Calculated properties

When the point defect Zn_{Al} (site 2 of 2) in NbAl (space group Cmmm, orthorhombic) (doped with 8.33% zinc) is calculated with WC, the density of states within about 0.4 eV of the Fermi level is 0.541 states/eV per atom.
When the (001) face of Au3Ag2 (space group Immm, orthorhombic) (21.5 Å slab) is calculated with EAM (force field), the surface energy is 0.90 J/m².